r²SCAN run on schiavinatoite (NbBO4), at 600 K finished: median mean free path of heat-carrying phonons = 34 nm, median heat-carrier speed = 4.9 km/s, τ_median of heat-conducting phonons = 7.3 ps